First-principles data

dissociative attachment process e + MoO<sub>2</sub>I → O⁻ + MoOI in the gas phase | PBE0-D3(BJ)//ωB97X-D3(BJ) (remark: not checked against measurements) | thermochemical onset at 0 K: 4.65 eV